Calculations on an O vacancy with added NH near the interface of amorphous Al2O3 on amorphous InGaZn4O7 (0.1 Å into the amorphous Al2O3 from interface 1) with HISS (remark: one site in one model; a metastable level in HSE06; the passivant doesn't stay bonded at the defect; the same calculation in HSE06 missed its lab check) yield a transition level above valence band of amorphous InGaZn4O7 (+1/0) of 1.58 eV.

Calculations on interstitial H atom in the vicinity of the a-HfO₂/a-InGaZn₄O₇ interface (0.7 Å into the amorphous HfO2 from interface 2, bonded to 1 O at charge +1, bonded to 1 In + 1 Zn at charge -1) with TASK (remark: one site in one model; one charge is only metastable; its depth differs with its charge; the same calculation in HSE06 missed its lab check) yield a transition level above valence band of amorphous InGaZn4O7 (+1/-1) of 2.76 eV.